Calculated properties

When BiSb$_{3}$Se$_{6}$ (Cm, no. 8) is calculated with MACE-MPA-0+D3(BJ) (machine-learned potential), the compression modulus is 36 GPa.
We ran revPBE on cubic Ba$_{2}$BiSbO$_{6}$ (+1.2% equibiaxial strain in (001)) and found that its computed E$_{gap}$ is 1.80 eV.
We ran DFT (PBEsol) on ScYAlN3 (P3m1) and found that its cell volume per atom is 11.2 Å3/atom.
We ran r2SCAN meta-GGA on In3AlP3As (Amm2) and found that its computed E$_{gap}$ is 0.00 eV.
We ran DFT-LDA on Si$_{5}$C$_{4}$Sn (R3m, no. 160) (remark: doubtful: it includes the strain energy of another functional's geometry) and found that its ΔE$_{f}$ is 0.84 eV/atom.
When Ge$_{3}$Si (P6$_{3}$mc, no. 186) (-2.4% biaxial (0001) strain at constant perpendicular cell length) is calculated with MACE-MPA-0 (machine-learned potential), the lowest q = 0 optical phonon frequency ν$_{opt}$ (minus sign if imaginary) is 57.26 cm-1.
When W2Mo2S3Se5 (P3m1) (+1.5% biaxial strain in the (0001) plane, other dimensions held) is calculated with PBE+D3(BJ), the computed smallest direct gap is 0.900 eV.
We ran PET-OMat-S (machine-learned potential) on In5Al2GaTe8 (C2) and found that its cell volume per atom is 32.6 Å3/atom.
We ran DFT (PBE) on K$_{2}$HfMoO$_{6}$ (P4/mmm, no. 123) and found that its computed E$_{gap}$ is 0.00 eV.
We ran DFT (PBE) on LuNbO4 (P-4m2) (remark: doubtful) and found that its electron band mass is 0.63 m_0.
We ran DFT (PBE) on PbSiGe$_{2}$ (P3m1, no. 156) and found that its electronic DOS in a window of about ±0.2 eV centered on the Fermi energy is 0.188 states/eV per atom.
When Cu$_{2}$CoSiO$_{4}$ (I$\bar{4}$2m, no. 121) is calculated with DFT (PBE), the ΔE$_{f}$ is -1.23 eV/atom.
We ran vdW-DF-C09 on NiPtAgAl (P4mm, no. 99) and found that its electronic DOS in a window of about ±0.2 eV centered on the Fermi energy is 0.455 states/eV per atom and its avg. Fermi velocity v$_{F}$ is 5.204 10⁵ m/s.
When RuCo3NiSi10 (Imm2) is calculated with SevenNet-l3i5 (machine-learned potential) (remark: doubtful: it relaxed to a cell whose proportions differ from the given one's by over 8%), the cell volume per atom is 13.3 Å3/atom.
We ran rev-vdW-DF2 on NbZrSnS$_{6}$ (P3m1, no. 156) and found that its electronic DOS in a window of about ±0.2 eV centered on the Fermi energy is 0.264 states/eV per atom.
When Hf5SiN8 (F-43m) is calculated with DFT (PBEsol), the density is 10.07 g/cm^3, the ⟨d$_{NN}$⟩ is 1.995 Å, the cell parameter a is 8.800 Å and the average Hf-site bond length (first coordination sphere) is 2.159 Å.
When TiZrCN (P4/mmm, no. 123) (+3% strain applied along the [100] axis) is calculated with r2SCAN meta-GGA, the lowest q = 0 optical phonon frequency ν$_{opt}$ (minus sign if imaginary) is 205.3 cm-1.
We ran SevenNet-0 (machine-learned potential) on W3VSi5 (Imm2) (remark: without LO-TO splitting) and found that its top zone-centre optical mode is 324 cm-1.
We ran rSCAN on Mo$_{2}$Ti$_{2}$CN$_{3}$ (Pmm2, no. 25) and found that its electronic DOS in a window of about ±0.2 eV centered on the Fermi energy is 0.545 states/eV per atom.
We ran AM05 on Ag$_{4}$Ga$_{4}$SSe$_{7}$ (P3m1, no. 156) (P = 2 GPa) and found that its electronic DOS in a window of about ±0.4 eV centered on the Fermi energy is 0.521 states/eV per atom.
When Ag$_{2}$BrI (R3m, no. 160) is calculated with DFT (PBEsol), the lowest q = 0 optical phonon frequency ν$_{opt}$ (minus sign if imaginary) is 17.00 cm-1.
We ran DFT (PBE) on Ge$_{5}$C$_{7}$ (P3m1, no. 156) and found that its electronic DOS in a window of about ±0.4 eV centered on the Fermi energy is 0.144 states/eV per atom.
We ran DFT (PBE) on Ru$_{2}$Co$_{2}$NiSi$_{10}$ (R3m, no. 160) (+0.75% strain applied along the [0001] axis) and found that its cell volume per atom is 13.9 Å3/atom.
We ran HSEsol on monoclinic nickel diphosphide (C2/c, no. 15) (+1.6% equibiaxial strain in (100)) (remark: doubtful: the k-points may have missed a band edge, or a crossing of bands) and found that its computed smallest direct gap is 1.273 eV. Experiment gives unstrained NiP2 (C2/c) an optical gap of 0.73 eV (298 K).